Simulation summary

optPBE-vdW run on HfZr₂MoN₄ (P3m1), neutral antisite Zr on the Hf sublattice, 32-atom simulation cell finished: near-Fermi-level density of states (DOS, window half-width ≈ 0.4 eV) = 0.531 states/eV per atom
DFT-HSE06 run on HfGeO₄ (hafnium germanate) (P2₁2₁2), (010) surface, thickness t = 10.0 Å finished: calculated Eg = 4.70 eV
HISS run on BaCuSe₂, thin (001)-oriented layer, approximately 9 Å thick, indexed in the ordered unit cell, with Te on the outermost Se sites finished: calculated Eg = 0.00 eV
DFT-HSE06 run on Sr₃Pd₂As₃ (Cmcm) finished: near-Fermi-level density of states (DOS, window half-width ≈ 0.4 eV) = 0.281 states/eV per atom
PET-OMAD-S (machine-learned potential) run on ordered Ta₂.₅Nb₀.₅Si₂ (P4/m) finished: heat of formation = -0.66 eV atom⁻¹
DFT-PBEsol run on SrNiSi₃ (I4mm) finished: cell volume per atom = 16.7 A^3/atom
DFT-HSE06 run on CsAgCl₃ (I4/mmm), Rb dopant on a Cs site, 1 out of 6 finished: near-Fermi-level density of states (DOS, window half-width ≈ 0.4 eV) = 0.060 states/eV per atom
DFT (LDA) run on In₅PAs₃Sb (010) surface (Imm2), thickness t = 8.7 Å finished: electron affinity = 4.32 eV